Ba₂Nb₅O₉ (barium niobium oxide) (P4/mmm)
functional: DFT-r2SCAN
Nb–O nearest-neighbor distance: 1.97 angstrom
Ba–O nearest-neighbor distance: 2.86 angstrom

Sn(SeO3)2 (P21/c)
functional: DFT-r2SCAN
Se–O nearest-neighbor distance: 1.70 angstrom
Sn–O nearest-neighbor distance: 2.05 angstrom